DFT results

## In0.5Ga0.5As(110) with an overlayer of Al2O3, As atom (bonded to 1 Al at 2.45 Å, 2 Ga at 2.57 Å and 1 In at 2.67 Å; 0.7 Å into the In0.5Ga0.5As from the interface) in a stack
hybrid DFT (HSE06) results
remark: one small model of the interface; the alloy is an ordered stand-in
ground-state intrinsic atomic orbital charge q_IAO of As: -0.24 e

## As-terminated GaAs(001)/Al2O3 heterostructure, As atom (bonded to 1 H at 1.51 Å, 1 As at 2.45 Å and 2 Ga at 2.52 to 2.55 Å; 1.6 Å into the GaAs from the interface) in a stack
hybrid DFT (HSE06) results
remark: one small model of the interface
ground-state intrinsic atomic orbital charge q_IAO of As: 0.18 e